Calculated properties

an O vacancy with added 2 H near the interface of orthorhombic Hf0.5Zr0.5O2(100) on amorphous SiO2, 5.9 Å into the orthorhombic Hf0.5Zr0.5O2 from interface 1
functional: HSE06
remark: one site in one model; a broken-symmetry spin state; this method missed its lab check
ε(-1/-2) − E_VBM (orthorhombic Hf0.5Zr0.5O2): 5.32 eV
ε(-2/-3) − E_VBM (orthorhombic Hf0.5Zr0.5O2): 5.40 eV

oxygen-vacancy–hydrogen complex near the interface of o-Hf0.5Zr0.5O2(100) grown on a-Al2O3, 0.7 angstroms inside the Al2O3 (amorphous) from interface 1
functional: r²SCAN
remark: one site in one model; a metastable level in HSE06; the passivant doesn't stay bonded at the defect; the same calculation in HSE06 missed its lab check
ε(+2/+1) − E_VBM (orthorhombic Hf0.5Zr0.5O2): 0.61 eV